Calculated properties

r2SCAN+rVV10 predicts that LiCaYMgS4 [P2/m] has a calculated band gap of 2.56 eV.

DD-r2SCANH with spin-orbit coupling predicts that spinel CdSc<sub>2</sub>Se<sub>4</sub> has a calculated band gap of 1.46 eV.

B3LYP gives Li<sub>7</sub>Ge<sub>2</sub>B<sub>3</sub>O<sub>12</sub> [#82] a calculated band gap of 6.53 eV.

an optimally tuned hybrid with spin-orbit coupling gives Ir<sub>2</sub>Si<sub>3</sub>S<sub>3</sub> [#148] a calculated band gap of 1.69 eV.

HSE06 gives HgMoTe<sub>2</sub> [#194] a calculated band gap of 0.97 eV.

r2SCAN+rVV10 gives La<sub>4</sub>GaTe<sub>3</sub> [#13] a calculated band gap of 0.00 eV.

DD-r2SCANH with spin-orbit coupling predicts that Ag<sub>2</sub>CdSnSe<sub>4</sub> [#82] has a calculated band gap of 0.88 eV.

HSE06 gives Ba<sub>3</sub>Tb<sub>2</sub>O<sub>4</sub>(O<sub>2</sub>)<sub>2</sub> [#64] (remark: 4f levels left out) a calculated band gap of 3.88 eV.

r2SCAN predicts that ZnAlCrO4 [P4122] has a calculated band gap of 3.44 eV.

r2SCANh predicts that Ag16Ga8AlB7O32 [I-4] has a calculated band gap of 1.80 eV.

r2SCAN+rVV10 predicts that Sb2P2TeO8(PO4)2(P2O7) [R-3] has a calculated band gap of 2.06 eV.

HSE06 gives CsAl<sub>7</sub>Sb<sub>4</sub>As<sub>2</sub>Te<sub>2</sub> [#119] a calculated band gap of 1.57 eV.

HSE06 gives MgZn7O8 [Cm] a calculated band gap of 2.80 eV.

HSE06 gives BeSiN<sub>2</sub> [#122] a calculated band gap of 6.28 eV.

HSE06 predicts that Ba4As2Te [Cc] has a calculated band gap of 1.77 eV.

HSE06 predicts that AgGa5Se8 [P1] has a calculated band gap of 1.70 eV.

r2SCAN gives Mg<sub>7</sub>MnGa<sub>8</sub>Al<sub>8</sub>O<sub>32</sub> [#5] a calculated band gap of 1.40 eV.

HSE06 predicts that Li2Mo3Te4 [P-1] has a calculated band gap of 1.33 eV.

HSE06+D3 predicts that Bi<sub>3</sub>Al<sub>3</sub>Mo<sub>2</sub>Se<sub>13</sub> [#149] has a calculated band gap of 1.26 eV.

HSE06+D3 gives Sc2GaAlO6 [R3m] a calculated band gap of 5.18 eV.

optB88-vdW gives Sn<sub>2</sub>TeSe [#26] a calculated band gap of 0.55 eV.

HSE06 gives InAlO<sub>3</sub> [#62] a calculated band gap of 4.13 eV.

r2SCAN+D4 gives Bi<sub>5</sub>Mo<sub>2</sub>O<sub>11</sub>Cl<sub>5</sub> [#2] a calculated band gap of 2.06 eV.

HSE06 gives CuAl3Si2O10 [Pca21] a calculated band gap of 2.59 eV.